First-principles data

Al3BiO6 [C2]; DFT (PBEsol); average distance between Al and its 3 nearest neighbours: 1.766 Å